Computed values

We ran GGA-PBEsol on V2Ru2Ga [Cmcm] (remark: without LO-TO splitting) and found that its highest-frequency Γ mode without LO–TO splitting is 318 cm^-1.
When Sc$_{3}$AgAl$_{3}$Ge$_{2}$ [P-62m] is calculated with PET-OMat-S (machine-learned potential) (remark: without LO-TO splitting), the highest-frequency Γ mode without LO–TO splitting is 308 cm^-1.
We ran GGA-PBEsol on Ta$_{4}$InSe$_{4}$S$_{4}$ [F-43m] (remark: without LO-TO splitting) and found that its highest-frequency Γ mode without LO–TO splitting is 396 cm^-1.
When Fe3Pt [P63/mmc] is calculated with r²SCAN (remark: without LO-TO splitting), the highest-frequency Γ mode without LO–TO splitting is 284 cm^-1.
We ran SevenNet-0 (machine-learned potential) on YSc2Sb3 [I4/mmm] (remark: without LO-TO splitting) and found that its highest-frequency Γ mode without LO–TO splitting is 161 cm^-1.
When MnCo3 [R-3m] is calculated with GGA-PBEsol (remark: doubtful; without LO-TO splitting), the highest-frequency Γ mode without LO–TO splitting is 305 cm^-1.
We ran MACE-MPA-0 (machine-learned potential) on InGa$_{2}$B$_{2}$Sb$_{5}$ [R3m] (remark: without LO-TO splitting) and found that its highest-frequency Γ mode without LO–TO splitting is 472 cm^-1.
We ran PET-MAD-S 1.6 (machine-learned potential) on Rh$_{2}$PdZn$_{3}$ [P4/mmm] (remark: without LO-TO splitting) and found that its highest-frequency Γ mode without LO–TO splitting is 222 cm^-1.
We ran GGA-PBEsol on TiPt7 [I4/mmm] (remark: without LO-TO splitting) and found that its highest-frequency Γ mode without LO–TO splitting is 230 cm^-1.
When LaNi$_{2}$GeN [Cmcm] is calculated with GGA-PBEsol (remark: without LO-TO splitting), the highest-frequency Γ mode without LO–TO splitting is 573 cm^-1.
We ran SevenNet-0 (machine-learned potential) on Ba$_{5}$ZnIn$_{2}$ [Pbam] (remark: without LO-TO splitting) and found that its highest-frequency Γ mode without LO–TO splitting is 99 cm^-1.
When Ba$_{3}$Sr$_{2}$In$_{4}$ [P-3m1] is calculated with MACE-MPA-0 (machine-learned potential) (remark: without LO-TO splitting), the highest-frequency Γ mode without LO–TO splitting is 111 cm^-1.
We ran MACE-MPA-0 (machine-learned potential) on La$_{4}$N$_{2}$O [R-3m] (remark: without LO-TO splitting) and found that its highest-frequency Γ mode without LO–TO splitting is 300 cm^-1.
We ran GGA-PBEsol on HfIrCoIn [F-43m] (remark: without LO-TO splitting) and found that its highest-frequency Γ mode without LO–TO splitting is 186 cm^-1.
When Ti$_{5}$WRu$_{6}$ [Immm] is calculated with PET-OMat-S (machine-learned potential) (remark: without LO-TO splitting), the highest-frequency Γ mode without LO–TO splitting is 301 cm^-1.
When BaAg5Zn2 [Immm] is calculated with PET-OMAD-S (machine-learned potential) (remark: without LO-TO splitting), the highest-frequency Γ mode without LO–TO splitting is 205 cm^-1.
When Pt4NiCu4 [I4/mmm] is calculated with GGA-PBEsol (remark: without LO-TO splitting), the highest-frequency Γ mode without LO–TO splitting is 220 cm^-1.
When Y3IrAg2 [P-3m1] is calculated with GGA-PBEsol (remark: without LO-TO splitting), the highest-frequency Γ mode without LO–TO splitting is 173 cm^-1.
When Mn$_{2}$Pd$_{6}$Ag [C2/m] is calculated with PET-OMat-S (machine-learned potential) (remark: not the ground state; without LO-TO splitting), the highest-frequency Γ mode without LO–TO splitting is 196 cm^-1.
We ran GGA-PBEsol on BaInAlTe$_{4}$ [P4/nbm] (remark: without LO-TO splitting) and found that its highest-frequency Γ mode without LO–TO splitting is 312 cm^-1.
When CoNi$_{2}$Cu [P4/mmm] is calculated with GGA-PBEsol (remark: without LO-TO splitting), the highest-frequency Γ mode without LO–TO splitting is 300 cm^-1.
When LaYO$_{2}$ [R-3m] is calculated with GGA-PBEsol (remark: without LO-TO splitting), the highest-frequency Γ mode without LO–TO splitting is 564 cm^-1.
We ran GGA-PBEsol on TaRu2Ge [I4/mmm] (remark: without LO-TO splitting) and found that its highest-frequency Γ mode without LO–TO splitting is 225 cm^-1.
When PdCu$_{2}$Sn$_{2}$ [P-6m2] is calculated with PET-OMat-S (machine-learned potential) (remark: without LO-TO splitting), the highest-frequency Γ mode without LO–TO splitting is 213 cm^-1.